Calculated properties

| Crystal | Symmetry | System | Theory | Remark | Result |
|---|---|---|---|---|---|
| GaAlAsSb | Pmm2 | Ti_Al, -3% equibiaxial strain parallel to (001), a {001} plane of the underlying tetragonal lattice, Ti doping level 25% | mBJ | - | total magnetization of the cell 1 μ_B; largest single-site spin moment (m_max) 0.752 μ_B |
| InGa2AlAs4 | P-4m2 | Ti_In, 1 out of 4 | PW91 | - | total magnetization of the cell 1 μ_B; largest single-site spin moment (m_max) 0.956 μ_B |
| Zn3SeTe2 | I-4m2 | Sb_Te, 1 out of 10 | r2SCAN+D4 | doubtful: the moment doesn't fit the electron count, so bands are partly filled on this k-mesh | total magnetization of the cell 0.832 μ_B; largest single-site spin moment (m_max) 0.096 μ_B |
| Sc3GaN4 | R-3m | Hg_Ga, 1 out of 4 | DFT (LDA) | doubtful | total magnetization of the cell 0.419 μ_B; largest single-site spin moment (m_max) 0.055 μ_B |
| Mg4S3Te | Pm | Bi_Te (site 2 of 2), 1 out of 4 | DFT-PBE | doubtful | total magnetization of the cell 0.333 μ_B; largest single-site spin moment (m_max) 0.193 μ_B |
| GaAl5As6 | P3m1 | Si_As (site 4 of 6), Si doping level: 4.17% | DFT (LDA) | doubtful | total magnetization of the cell 0.004 μ_B; largest single-site spin moment (m_max) 0.000 μ_B |
| Mg2GeSiN4 | Pc | V_Mg^0 (site 1 of 2), 32-atom host supercell | DFT-PBEsol | - | total magnetization of the cell 2 μ_B; largest single-site spin moment (m_max) 0.285 μ_B |
| 4H-zinc sulfide | P63mc | Ga_Zn (site 1 of 2), 1 out of 16 | DFT-PBEsol | doubtful: the moment doesn't fit the electron count, so bands are partly filled on this k-mesh | total magnetization of the cell 0.669 μ_B; largest single-site spin moment (m_max) 0.188 μ_B |
| Ga12SbTe8Se3 | P3 | dopants far apart | PBE+D3 | doubtful | total magnetization of the cell 0.249 μ_B; largest single-site spin moment (m_max) 0.024 μ_B |
| defect chalcopyrite zinc indium selenide | - | Sn_In (site 2 of 2), biaxial ε∥ = -1% on (001), doping level 1/10 | DFT (LDA) | doubtful | total magnetization of the cell 0.247 μ_B; largest single-site spin moment (m_max) 0.042 μ_B |
| Cd2SSe | Pm | Bi_Se (site 2 of 4), 1 out of 8 | DFT-PBE | doubtful | total magnetization of the cell 0.111 μ_B; largest single-site spin moment (m_max) 0.023 μ_B |
| NaInS2 | R-3m | As_S, 1 out of 14 | DFT-PBE | - | total magnetization of the cell 1 μ_B; largest single-site spin moment (m_max) 0.529 μ_B |
| iron trigallide | P42/mnm | V_Fe^0, 32-atom host supercell | revPBE | doubtful: the moment doesn't fit the electron count, so bands are partly filled on this k-mesh | total magnetization of the cell 1.474 μ_B; largest single-site spin moment (m_max) 0.803 μ_B |
| Ge3Si3N8 | P-6 | V_Si^0, 28-atom host supercell | DFT (LDA) | doubtful: the moment doesn't fit the electron count, so bands are partly filled on this k-mesh | total magnetization of the cell 3.068 μ_B; largest single-site spin moment (m_max) 0.794 μ_B |
| Ta2O5 | Cmmm | neutral Ta vacancy, 28-atom cell | DFT (LDA) | doubtful: the moment doesn't fit the electron count, so bands are partly filled on this k-mesh | total magnetization of the cell 1.892 μ_B; largest single-site spin moment (m_max) 0.967 μ_B |
| MgCdZnO3 | P3m1 | V_Mg^0, 24-atom host supercell | AM05 | - | total magnetization of the cell 2 μ_B; largest single-site spin moment (m_max) 0.487 μ_B |
| H2MnO2 | - | neutral O vacancy in a sheet, 35-atom cell | RPBE | not the ground state | total magnetization of the cell 35 μ_B; largest single-site spin moment (m_max) 4.647 μ_B |
| cubic spinel zinc thioaluminate | - | V_Zn^0, 28-atom host supercell | DFT-PBEsol | doubtful: the moment doesn't fit the electron count, so bands are partly filled on this k-mesh | total magnetization of the cell 1.21 μ_B; largest single-site spin moment (m_max) 0.128 μ_B |
| InGaAl2Se6 | P1 | Ti_Al (site 1 of 2), Ti doping level: 16.7% | DFT-PBE | - | total magnetization of the cell 1 μ_B; largest single-site spin moment (m_max) 0.824 μ_B |
| CaHfNi10 | P6/mmm | Cd_Ni (site 1 of 3), Cd doping level: 10% | DFT-PBE | doubtful | total magnetization of the cell 1.843 μ_B |
| InGa3Al2N6 | P3m1 | C_N (next to 1 Ga and 3 In), C doping level: 16.7% | optB88-vdW | doubtful | total magnetization of the cell 0.210 μ_B; largest single-site spin moment (m_max) 0.151 μ_B |
| spinel MgRh2O4 | - | Au_Mg, 1 out of 8 | B3LYP | doubtful | total magnetization of the cell 1 μ_B |
| Cu8O3S | P-42m | V_Cu^0 (next to 2 O), 24-atom host supercell | DFT-PBEsol | doubtful | total magnetization of the cell 0.041 μ_B; largest single-site spin moment (m_max) 0.005 μ_B |
| TaVO5 | P21/m | N_O (next to 1 V), N doping level: 5% | DFT-r2SCAN | - | total magnetization of the cell 1 μ_B; largest single-site spin moment (m_max) 0.511 μ_B |
| Ge2SiN4 | P21/m | V_Si^0, 28-atom host supercell | DFT (LDA) | doubtful: the moment doesn't fit the electron count, so bands are partly filled on this k-mesh | total magnetization of the cell 2.208 μ_B; largest single-site spin moment (m_max) 0.534 μ_B |
| Sc6InAlN8 | Pmmm | V_Sc^0 (site 3 of 3), 32-atom host supercell | DFT-PBE | doubtful | total magnetization of the cell 0.910 μ_B |
| cesium sodium yttrium fluoride | Fm-3m | S_F, S doping level: 8.33% | DFT-PBE | - | total magnetization of the cell 1 μ_B; largest single-site spin moment (m_max) 0.666 μ_B |
| In3P2As | P3m1 | V_As^0, 24-atom host supercell | mBJ | doubtful: the moment doesn't fit the electron count, so bands are partly filled on this k-mesh | total magnetization of the cell 0.775 μ_B; largest single-site spin moment (m_max) 0.099 μ_B |
| PbZnO2 | P4/nmm | V_Zn^0, 32-atom host supercell | DFT-PBEsol | doubtful: the moment doesn't fit the electron count, so bands are partly filled on this k-mesh | total magnetization of the cell 0.935 μ_B; largest single-site spin moment (m_max) 0.101 μ_B |
| rock-salt LiCl | Fm-3m | neutral H interstitial, 32-atom cell | MS2 | - | total magnetization of the cell 1 μ_B; largest single-site spin moment (m_max) 0.231 μ_B |
| scheelite-type calcium selenate | - | V_Ca^0, 24-atom host supercell | DFT (LDA) | - | total magnetization of the cell 2 μ_B; largest single-site spin moment (m_max) 0.266 μ_B |
| BeTeO4 | I-4 | V_Te^0, 30-atom host supercell | DFT-PBEsol | - | total magnetization of the cell 2 μ_B; largest single-site spin moment (m_max) 0.296 μ_B |